Computed values

When an O atom (bonded to 2 Ga and 1 Zn; to 2 Ga and 2 Zn without the defect; 3.70 Å from the defect) at an O vacancy (charge 0; the missing O was bonded to 1 In, 1 Ga and 2 Zn; nearest metals Zn at 1.5 Å, Ga at 2.0 Å, Zn at 2.3 Å, In at 2.9 Å and Ga at 3.3 Å) in amorphous InGaZnO<sub>4</sub> is calculated with DFT-r2SCAN (remark: not checked against measurements; a learned potential made the glass; with the core hole its sign may differ), the initial-state O 1s binding-energy shift (relative to its element's mean in the defect-free film) is -0.49 eV and the initial-state O 1s binding-energy shift (relative to the same atom without the defect) is -0.32 eV.